DFT results

compound, space group, method, result, experimental value
CsNb₁₄P₇S₁₄, #174, r2SCAN+rVV10, crystal density 4.24 g cm⁻³; E_hull (compound itself excluded from the hull) 56 meV atom⁻¹; cohesive energy E_c 5.72 eV atom⁻¹; Fermi-level density of states 0.51 per eV per atom, -
Zr8Rh4B19, P-3m1, r²SCAN, crystal density 6.90 g cm⁻³; E_hull (compound itself excluded from the hull) 63 meV atom⁻¹; cohesive energy E_c 6.82 eV atom⁻¹; Fermi-level density of states 0.23 per eV per atom, -
ZrSn₂, #180, HSE06, crystal density 8.08 g cm⁻³; E_hull (compound itself excluded from the hull) 10 meV atom⁻¹, -
VO₂, #102, r²SCAN, crystal density 4.71 g cm⁻³; E_hull (compound itself excluded from the hull) 9 meV atom⁻¹; cohesive energy E_c 6.08 eV atom⁻¹; Fermi-level density of states 0.31 per eV per atom, "VO2 (P21/c): density 4.65 g/cm³; VO2 (monoclinic, P21/c): cohesive energy 5.9241 eV per atom (0 K)"
Cs3Al12O4N10, P-42m, r2SCAN+rVV10, crystal density 3.19 g cm⁻³; E_hull (compound itself excluded from the hull) 121 meV atom⁻¹; cohesive energy E_c 5.50 eV atom⁻¹; Fermi-level density of states 0.08 per eV per atom, -
Mn₉Al, #166, r²SCAN, crystal density 5.86 g cm⁻³; E_hull (compound itself excluded from the hull) 8 meV atom⁻¹; cohesive energy E_c 3.33 eV atom⁻¹; Fermi-level density of states 0.69 per eV per atom, -
Cu₁₄Ni₂Te₁₅, #6, r²SCAN, crystal density 6.43 g cm⁻³; E_hull (compound itself excluded from the hull) 92 meV atom⁻¹; cohesive energy E_c 3.18 eV atom⁻¹; Fermi-level density of states 0.53 per eV per atom, -
W6MoSe6S8, R3, r2SCAN+rVV10, crystal density 7.92 g cm⁻³; E_hull (compound itself excluded from the hull) 4 meV atom⁻¹; cohesive energy E_c 5.43 eV atom⁻¹, -
Ba3HfO5, I4/mcm, r²SCAN, crystal density 6.65 g cm⁻³; E_hull (compound itself excluded from the hull) 144 meV atom⁻¹; cohesive energy E_c 6.09 eV atom⁻¹, -
Ba₃CaMgSi₂N₆, #9, r²SCAN, crystal density 4.72 g cm⁻³; E_hull (compound itself excluded from the hull) 27 meV atom⁻¹; cohesive energy E_c 4.86 eV atom⁻¹, -
AcW₄Mo₂N₉, #8, r²SCAN, crystal density 10.51 g cm⁻³; E_hull (compound itself excluded from the hull) 93 meV atom⁻¹; cohesive energy E_c 6.31 eV atom⁻¹; Fermi-level density of states 0.05 per eV per atom, -
Li₃Co₂Mn₃O₈, #42, r2SCAN+U, crystal density 4.76 g cm⁻³; E_hull (compound itself excluded from the hull) 57 meV atom⁻¹, -
TlHg3TiTa3O14, R-3m, r2SCAN+rVV10, crystal density 9.66 g cm⁻³; E_hull (compound itself excluded from the hull) 29 meV atom⁻¹; cohesive energy E_c 5.56 eV atom⁻¹, -
GeS, #26, r2SCAN+rVV10, crystal density 4.16 g cm⁻³; E_hull (compound itself excluded from the hull) 40 meV atom⁻¹; cohesive energy E_c 3.83 eV atom⁻¹, GeS (Pnma): cohesive energy 715 kJ/mol (heats of formation); GeS (amorphous): density 3.31 g/cm³
Co₃CdN, #221, r²SCAN, crystal density 9.02 g cm⁻³; E_hull (compound itself excluded from the hull) 77 meV atom⁻¹; cohesive energy E_c 3.93 eV atom⁻¹; Fermi-level density of states 0.55 per eV per atom, -
Hf₂Zr₂Si₇P, #12, r²SCAN, crystal density 6.38 g cm⁻³; E_hull (compound itself excluded from the hull) 81 meV atom⁻¹; cohesive energy E_c 5.64 eV atom⁻¹; Fermi-level density of states 0.27 per eV per atom, -
Ba3SiO, R-3, r2SCAN+rVV10, crystal density 4.58 g cm⁻³; E_hull (compound itself excluded from the hull) 242 meV atom⁻¹; cohesive energy E_c 4.07 eV atom⁻¹; Fermi-level density of states 0.45 per eV per atom, -
W₂N₃, #194, r2SCAN+rVV10, crystal density 12.22 g cm⁻³; E_hull (compound itself excluded from the hull) 380 meV atom⁻¹; cohesive energy E_c 6.48 eV atom⁻¹; Fermi-level density of states 0.37 per eV per atom, -
LaAgTe₂, #14, r2SCAN+rVV10, crystal density 7.00 g cm⁻³; E_hull (compound itself excluded from the hull) 6 meV atom⁻¹; cohesive energy E_c 4.33 eV atom⁻¹, -
Ba13Au14Bi14, P-3, r²SCAN, crystal density 8.93 g cm⁻³; E_hull (compound itself excluded from the hull) 24 meV atom⁻¹; cohesive energy E_c 3.46 eV atom⁻¹; Fermi-level density of states 0.17 per eV per atom, -
Ca₂NiSi₃, #20, r²SCAN, crystal density 3.19 g cm⁻³; E_hull (compound itself excluded from the hull) 61 meV atom⁻¹; cohesive energy E_c 4.35 eV atom⁻¹; Fermi-level density of states 0.35 per eV per atom, -
TlErZnS₃, #166, r2SCAN+rVV10, crystal density 6.34 g cm⁻³; E_hull (compound itself excluded from the hull) 39 meV atom⁻¹, -
TaNb₂N₃, #187, GGA-PBEsol, crystal density 10.62 g cm⁻³; E_hull (compound itself excluded from the hull) 4 meV atom⁻¹; Fermi-level density of states 0.09 per eV per atom, -
MoO₃, #129, r²SCAN, crystal density 4.20 g cm⁻³; cohesive energy E_c 5.58 eV atom⁻¹, "MoO3 (Pnma): density 4.69 g/cm³ (298 K); MoO3 (orthorhombic, Pnma): cohesive energy 2136 kJ/mol (atomization energy at 0 K)"
Pt₂GaSi, #31, r²SCAN, crystal density 13.15 g cm⁻³; E_hull (compound itself excluded from the hull) 11 meV atom⁻¹; cohesive energy E_c 5.46 eV atom⁻¹; Fermi-level density of states 0.19 per eV per atom, -
PbO, Pcca, r2SCAN+rVV10, crystal density 9.83 g cm⁻³; E_hull (compound itself excluded from the hull) 31 meV atom⁻¹; cohesive energy E_c 4.22 eV atom⁻¹, "PbO (phase not stated): density 9.6 g/cm³; PbO (red, P4/nmm): cohesive energy 3.4214 eV per atom (0 K)"
Ac₅RuS₄, #12, r²SCAN, crystal density 7.71 g cm⁻³; E_hull (compound itself excluded from the hull) 23 meV atom⁻¹; cohesive energy E_c 5.42 eV atom⁻¹; Fermi-level density of states 0.58 per eV per atom, -
MgTi₃O₆, #146, r²SCAN, crystal density 4.26 g cm⁻³; E_hull (compound itself excluded from the hull) 16 meV atom⁻¹; cohesive energy E_c 6.47 eV atom⁻¹, -
LaAg₈Te₆, #148, r2SCAN+rVV10, crystal density 7.47 g cm⁻³; E_hull (compound itself excluded from the hull) 44 meV atom⁻¹; cohesive energy E_c 3.32 eV atom⁻¹; Fermi-level density of states 0.35 per eV per atom, -
Zn₅Te₄Se, #156, r2SCAN+rVV10, crystal density 5.64 g cm⁻³; E_hull (compound itself excluded from the hull) 23 meV atom⁻¹; cohesive energy E_c 2.68 eV atom⁻¹, -
Bi2HgO4, C2/m, r2SCAN+D4, crystal density 9.42 g cm⁻³, -
Pd₃PtAs₈, #4, r2SCAN+rVV10, crystal density 8.42 g cm⁻³; E_hull (compound itself excluded from the hull) 16 meV atom⁻¹; cohesive energy E_c 4.07 eV atom⁻¹; Fermi-level density of states 0.05 per eV per atom, -